According to HSEsol, a (110) slab of VPt3Zn2 (~8 Å thick ({110} of the parent tetragonal lattice), outermost Pt replaced by Pd) has a WF of 4.54 eV.

At the optB86b-vdW level, As substituting for Ta in 2H-TaS2 (P63/mmc) (1 of 8 replaced) (remark: doubtful: the cells may differ in a second way, such as a distortion that only some of them made, so their differences needn't come from the stated change) shows an electronic DOS in a window of about ±0.4 eV centered on the Fermi energy of 0.509 states/eV per atom.

According to WC, SrNi2In2 (C2/m) has an electronic DOS in a window of about ±0.2 eV centered on the Fermi energy of 0.678 states/eV per atom.

At the HISS level, the (100) surface of ordered In0.6Ga0.2Al0.2Sb (Imm2) (t_film = 4.5 Å) shows an ionization energy of 5.39 eV.